When titanium phosphide (Ti3P) in I-4 is calculated with DFT (PBEsol), the density of states within about 0.4 eV of the Fermi level is 0.899 states/eV per atom.

When C3Si2W in P3m1 (external pressure of 6 GPa) is calculated with DFT-LDA, the density of states within about 0.4 eV of the Fermi level is 0.263 states/eV per atom.

We ran rVV10 on ZrTaNbMoS8 in Pmm2 and found that its density of states within about 0.4 eV of the Fermi level is 0.492 states/eV per atom, its spin polarisation near the Fermi level is 12.78 % and its largest spin moment on one atom is 0.410 μB.

When HfTa2C in Cmmm (Cmmm order with 44% unlike pairs) is calculated with DFT (r2SCAN), the density of states within about 0.4 eV of the Fermi level is 0.465 states/eV per atom and the energy relative to the Cmmm order with 67% unlike pairs is 141.8 meV/atom.

When Sc10Bi5Sb3Te2 in Amm2 is calculated with DFT (PBEsol), the density of states within about 0.4 eV of the Fermi level is 0.333 states/eV per atom.

We ran r2SCAN+rVV10 on AlAsBN in P3m1 and found that its density of states within about 0.4 eV of the Fermi level is 0.165 states/eV per atom.

When Fe8S4Se3Te in I4mm (+2.4% [100] uniaxial strain) is calculated with r2SCAN+D3(BJ), the density of states within about 0.4 eV of the Fermi level is 0.637 states/eV per atom, the energy relative to the unstrained cell is 2.765 meV/atom and the uniaxial stress, positive in tension is 2.306 GPa.

When the Pt-Al compound Pt2Al in Pmma ((001)-plane biaxial strain: +3%) is calculated with hybrid DFT (HSE06), the density of states within about 0.4 eV of the Fermi level is 0.185 states/eV per atom.

When hafnium zirconium indium carbide (Hf3ZrIn2C2) in P3m1 is calculated with BEEF-vdW, the density of states within about 0.4 eV of the Fermi level is 0.305 states/eV per atom.

We ran DFT (r2SCAN) on ruthenium vanadium oxide (Ru2VO6) in P42/mnm (lattice parameters set to Ta2VO6 values) and found that its density of states within about 0.4 eV of the Fermi level is 0.786 states/eV per atom, its shear modulus (Hill average) is 85.37 GPa, its Young's modulus (Hill average) is 206.8 GPa, its elastic constant C11 is 192.4 GPa, its elastic constant C12 is 69.48 GPa and its elastic constant C13 is 86.82 GPa.

When Ge2Ir7Si2 in P3m1 (lattice parameters set to Ni7Ge2Si2 values) is calculated with vdW-DF-C09, the density of states within about 0.4 eV of the Fermi level is 0.410 states/eV per atom.

We ran DFT (PBEsol) on Ru2Si3Ge in Pn-3m (on the lattice of Co2Si3Ge) and found that its density of states within about 0.4 eV of the Fermi level is 0.524 states/eV per atom.

We ran DFT (r2SCAN) on AcRuCoO6 in P-31c and found that its density of states within about 0.4 eV of the Fermi level is 0.321 states/eV per atom, its spin polarisation near the Fermi level is 92.51 %, its largest spin moment on one atom is 1.668 μB and its energy relative to the P312 order is -0.321 meV/atom.

When ReWCr10 in P-1 is calculated with OFR2, the density of states within about 0.4 eV of the Fermi level is 0.842 states/eV per atom.

We ran DFT (r2SCAN) on SrSn2 in C2/m and found that its density of states within about 0.4 eV of the Fermi level is 0.113 states/eV per atom.

We ran optPBE-vdW on Ti5Mo3C2N2 in C2 and found that its density of states within about 0.4 eV of the Fermi level is 0.676 states/eV per atom.

When tantalum rhodium gold antimonide (Ta12RhAuSb2) in Pmm2 is calculated with DFT-LDA, the density of states within about 0.4 eV of the Fermi level is 0.848 states/eV per atom.

When the Ca-Pd-Cu-Ag compound Ca8Pd6CuAg in Fmm2 is calculated with DFT (r2SCAN), the density of states within about 0.4 eV of the Fermi level is 0.345 states/eV per atom.

We ran WC on ordered RuSi0.5Ge0.5 in P3m1 (remark: doubtful) and found that its density of states within about 0.4 eV of the Fermi level is 0.218 states/eV per atom.

When niobium vanadium fluoride (NbVF6) in I4/mmm ((110)-plane biaxial strain: +1%) is calculated with DFT (PBEsol), the density of states within about 0.4 eV of the Fermi level is 0.524 states/eV per atom, the largest spin moment on one atom is 2.262 μB, the energy relative to the unstrained cell is 2.298 meV/atom and the mean in-plane stress, positive in tension is 2.524 GPa.

We ran optB88-vdW on platinum titanium niobium sulfide (PtTiNb2S8) in P3m1 and found that its density of states within about 0.4 eV of the Fermi level is 0.378 states/eV per atom.

When HfZrCu2Ga2 in P-6m2 (+1% uniaxial strain along [0001], other dimensions held) is calculated with DFT (r2SCAN), the density of states within about 0.4 eV of the Fermi level is 0.624 states/eV per atom, the energy relative to the unstrained cell is 0.597 meV/atom and the uniaxial stress, positive in tension is 1.603 GPa.

When the Mn-Fe-Pt-Ni compound MnFe8Pt2Ni in Pmm2 is calculated with hybrid DFT (HSE06), the density of states within about 0.4 eV of the Fermi level is 0.293 states/eV per atom, the spin polarisation near the Fermi level is -41.30 % and the largest spin moment on one atom is 3.915 μB.

We ran vdW-DF-C09 on AuCaIn4IrSr in P1 ((001)-plane biaxial strain: +2%) and found that its density of states within about 0.4 eV of the Fermi level is 0.483 states/eV per atom.